Crystal & System & Functional & Remark & Result \\
\hline
freestanding (111)-oriented nonpolar Pbcn HfO$_{2}$ thin film with a thickness of 5 cation layers & top and bottom surfaces each with 1 HF added per 48 Å², Miller indices of the 4.9 × 5.7 × 5.2 Å cell & r²SCAN+rVV10 & not checked against measurements & E$_{surf}$ (mean of both faces, relative to the crystal and free HF at 0 K) 0.80 J/m2; E$_{form}$ from bulk monoclinic P21/c and free molecular HF at 0 K 360.5 meV per cation; parent bulk phase energy with the monoclinic (P21/c) bulk set to zero 120.4 meV per cation; integral adsorption energy per HF, starting from the uncovered film (negative for exothermic uptake) -2.724 eV \\
unsupported 10-cation-layer (111) slab cleaved from ferroelectric o-ZrO$_{2}$ (Pca21) & polar c axis, 46 Å² surface cell with 4 H$_{2}$O adsorbed per face and 1 H⁺ moved from the P+ face to the P− face & r²SCAN+rVV10 & not checked against measurements & E$_{surf}$ (mean of both faces, relative to the crystal and free H2O at 0 K) -0.32 J/m2; E$_{form}$ from bulk monoclinic P21/c and free molecular H$_{2}$O at 0 K -10.8 meV per cation; parent bulk phase energy with the monoclinic (P21/c) bulk set to zero 34.8 meV per cation; change in total energy per cell when the adsorbate-free film takes up H$_{2}$O (negative if stabilizing) -11.780 eV \\